## FeNi₂ in Immm, No. 71, (110)-oriented surface
RPBE results
RPBE-calculated oxygen adsorption energy ΔE_O*: 0.037 eV

## W₂B in I4/mcm, No. 140, (001)-oriented surface
RPBE results
RPBE-calculated oxygen adsorption energy ΔE_O*: -1.71 eV
RPBE-calculated carbon adsorption energy ΔE_C*: -0.15 eV
RPBE adsorption energy difference E_ads(C) − E_ads(O): 1.56 eV

## Mn₅Co₃ in P4/mmm, No. 123, (001)-oriented surface, slab: large
RPBE results
RPBE-calculated oxygen adsorption energy ΔE_O*: -0.781 eV

## PrNi₂P₂ in I4/mmm, No. 139, (103)-oriented surface
RPBE results
RPBE-calculated oxygen adsorption energy ΔE_O*: -0.59 eV
RPBE-calculated nitrogen adsorption energy ΔE_N*: 0.09 eV
RPBE adsorption energy difference E_ads(N) − E_ads(O): 0.688 eV

## FeCo₅ in Cmmm, No. 65, (131)-oriented surface, slab: large
RPBE results
RPBE-calculated oxygen adsorption energy ΔE_O*: -0.144 eV

## BaPd₃Sn in Imma, No. 74, (011)-oriented surface
RPBE results
remark: relaxed again to a volume 9% larger than its try's
RPBE-calculated oxygen adsorption energy ΔE_O*: 0.51 eV
OH adsorption energy (RPBE): -0.35 eV
RPBE adsorption energy difference ΔE_O − ΔE_OH: 0.86 eV

## FeRh₆Al₃ in P2₁/m, No. 11, (10-2)-oriented surface
RPBE results
RPBE-calculated oxygen adsorption energy ΔE_O*: -0.23 eV
CO adsorption energy (RPBE): -1.66 eV
RPBE adsorption energy difference ΔE_O − ΔE_CO: 1.43 eV

## Mn₅Co₆Si in Immm, No. 71, (100)-oriented surface, slab: large
RPBE results
RPBE-calculated oxygen adsorption energy ΔE_O*: -0.897 eV

## BaIrIn₂ in Cmcm, No. 63, (010)-oriented surface
RPBE results
RPBE-calculated oxygen adsorption energy ΔE_O*: -0.77 eV
RPBE-calculated nitrogen adsorption energy ΔE_N*: 0.64 eV
RPBE adsorption energy difference E_ads(N) − E_ads(O): 1.409 eV

## MnPtZn₂ in Pmmn, No. 59, (001)-oriented surface
RPBE results
RPBE-calculated oxygen adsorption energy ΔE_O*: -0.032 eV

## Fe₂CoGa in F-43m, No. 216, (110)-oriented surface, slab: large
RPBE results
RPBE-calculated oxygen adsorption energy ΔE_O*: -0.407 eV

## Fe2Cu2Ga in R-3m, (01-15) surface, slab: large
RPBE results
RPBE-calculated oxygen adsorption energy ΔE_O*: -0.371 eV

## Ti₄NiBi₂ in I4/mcm, No. 140, (110)-oriented surface
RPBE results
RPBE-calculated oxygen adsorption energy ΔE_O*: -2.718 eV
OOH adsorption energy (RPBE): 2.84 eV
RPBE adsorption energy difference ΔE_O − ΔE_OOH: -5.56 eV

## ZrAu₃ in Pmmn, No. 59, (100)-oriented surface, slab: large
RPBE results
RPBE-calculated oxygen adsorption energy ΔE_O*: -0.69 eV

## Sr₃NiZn₂ in Pnma, No. 62, (101)-oriented surface
RPBE results
remark: relaxed again to a volume 9% larger than its try's
RPBE-calculated oxygen adsorption energy ΔE_O*: -1.97 eV

## Fe6Ge2B in P-62m, (10-10) surface
RPBE results
RPBE-calculated oxygen adsorption energy ΔE_O*: -0.344 eV

## Zr4Co2N in Fd-3m, (110) surface, slab: large
RPBE results
RPBE-calculated oxygen adsorption energy ΔE_O*: -2.52 eV

## C15 YIr₂ in Fd-3m, No. 227, (100)-oriented surface, slab: large
RPBE results
RPBE-calculated oxygen adsorption energy ΔE_O*: -1.16 eV
CO adsorption energy (RPBE): -2.56 eV
RPBE adsorption energy difference ΔE_O − ΔE_CO: 1.39 eV

## Y₂Pt₃Cu in R-3m, No. 166, (20-25)-oriented surface, slab: large
RPBE results
RPBE-calculated oxygen adsorption energy ΔE_O*: -2.13 eV
CO adsorption energy (RPBE): -1.60 eV
RPBE adsorption energy difference ΔE_O − ΔE_CO: -0.528 eV

## Mo3Co3C in Fd-3m, (111) surface
RPBE results
RPBE-calculated oxygen adsorption energy ΔE_O*: -1.21 eV
RPBE-calculated carbon adsorption energy ΔE_C*: 1.17 eV
RPBE adsorption energy difference E_ads(C) − E_ads(O): 2.38 eV

## HfCuGe₂ in P4/nmm, No. 129, (112)-oriented surface
RPBE results
RPBE-calculated oxygen adsorption energy ΔE_O*: -0.66 eV
CO adsorption energy (RPBE): -1.07 eV
RPBE adsorption energy difference ΔE_O − ΔE_CO: 0.41 eV

## Rh₆AgGa₅ in Cmmm, No. 65, (010)-oriented surface
RPBE results
RPBE-calculated oxygen adsorption energy ΔE_O*: 0.909 eV
OOH adsorption energy (RPBE): 3.63 eV
RPBE adsorption energy difference ΔE_O − ΔE_OOH: -2.72 eV

## Pd₅AlP in P4/mmm, No. 123, (112)-oriented surface
RPBE results
RPBE-calculated oxygen adsorption energy ΔE_O*: 0.42 eV

## Pr₂MgIr₂ in Immm, No. 71, (001)-oriented surface
RPBE results
RPBE-calculated oxygen adsorption energy ΔE_O*: -1.48 eV
CO adsorption energy (RPBE): -2.07 eV
RPBE adsorption energy difference ΔE_O − ΔE_CO: 0.60 eV

## Fe₆CoAl in P4/mmm, No. 123, (112)-oriented surface, slab: large
RPBE results
RPBE-calculated oxygen adsorption energy ΔE_O*: -0.78 eV

## padmaite (BiPdSe), (100)-oriented surface
RPBE results
RPBE-calculated oxygen adsorption energy ΔE_O*: 1.80 eV
CO adsorption energy (RPBE): -0.39 eV
RPBE adsorption energy difference ΔE_O − ΔE_CO: 2.185 eV

## FeCo6Ga3 in P21/m, (10-2) surface
RPBE results
RPBE-calculated oxygen adsorption energy ΔE_O*: -0.008 eV

## CoNi₂Bi₂S₂ in C2/m, No. 12, (001)-oriented surface
RPBE results
RPBE-calculated oxygen adsorption energy ΔE_O*: 1.761 eV
OOH adsorption energy (RPBE): 3.96 eV
RPBE adsorption energy difference ΔE_O − ΔE_OOH: -2.20 eV

## Fe3PtN in Pm-3m, (100) surface, slab: large
RPBE results
RPBE-calculated oxygen adsorption energy ΔE_O*: 0.522 eV

## ScIn2Sn in P4/mmm, (111) surface
RPBE results
RPBE-calculated oxygen adsorption energy ΔE_O*: -0.57 eV
CO adsorption energy (RPBE): -0.82 eV
RPBE adsorption energy difference ΔE_O − ΔE_CO: 0.25 eV

## Nb3W5 in R-3m, slab: large
RPBE results
RPBE-calculated oxygen adsorption energy ΔE_O*: -2.07 eV

## Ti₄MoC₅ in R-3m, No. 166, (10-110)-oriented surface
RPBE results
RPBE-calculated oxygen adsorption energy ΔE_O*: 0.25 eV